ordered Hg0.25Cd0.75S0.75Se0.25 (#160) was studied in DFT-LDA, where its volume per atom equals 25.1 Å^3/atom.
Cu2ZnPbS4 (#121) was studied in SevenNet-0 (machine-learned potential), where its volume per atom equals 21.2 Å^3/atom.
HfRuIr6 (#123) was studied in LDA (VWN), where its D(E) averaged from about 0.2 eV below to about 0.2 eV above EF equals 0.812 states/eV per atom.
MgAlNS (P4/mmm) was studied in LAK, where its direction-averaged hole mass mh (harmonic mean) equals 0.378 m0.
TaAu3 (#123) was studied in HSE12s, where its volume per atom equals 17.4 Å^3/atom.
Within PET-OMAD-S (machine-learned potential), ordered NaGaS1.5Se0.5 (#5) is found to have a volume per atom of 23.4 Å^3/atom.
Within PET-OMAD-S (machine-learned potential), AgAuAlGaSe4 (#82) (remark: doubtful: the cell and its end members may not have kept one structure) is found to have an E_mix (ref. AgAuGa2Se4 and AgAuAl2Se4, both I-4) of 1.007 meV atom⁻¹.
Within DFT (PBEsol), TaNi2Ga (P4/mmm) is found to have a Debye characteristic temperature from elastic data of 351.3 K.